[DFT (PBEsol)] CuAu-type NbIr, Lu-on-Nb substitution, 25% Lu: mean density of states in a window of roughly ±0.4 eV centred on E_F = 0.871 states/eV per atom
[DFT (PBEsol)] MgScCu4 in #216, neutral missing Mg atom, 48-atom cell: mean density of states in a window of roughly ±0.4 eV centred on E_F = 0.537 states/eV per atom
[r²SCAN+SOC] SrY2Al9 in #166: mean density of states in a window of roughly ±0.4 eV centred on E_F = 0.417 states/eV per atom
[HSE06 hybrid DFT] ordered Hf0.5Ti0.5Al1.875Ga0.125 in #8, far pair: mean density of states in a window of roughly ±0.4 eV centred on E_F = 0.248 states/eV per atom
[HSE06 hybrid DFT] V2MoAu in #123: mean density of states in a window of roughly ±0.4 eV centred on E_F = 0.799 states/eV per atom
[DFT (PBEsol)] Sc2CuAl in #123, neutral missing Al atom, 32-atom cell: mean density of states in a window of roughly ±0.4 eV centred on E_F = 0.827 states/eV per atom
[rVV10] Pt4SSe5Te2 in P3m1: mean density of states in a window of roughly ±0.4 eV centred on E_F = 0.345 states/eV per atom
[r²SCAN+D3(BJ)] Ta2Se in #129, Mg-on-Ta substitution (13-fold site), 1 in 16: mean density of states in a window of roughly ±0.4 eV centred on E_F = 0.399 states/eV per atom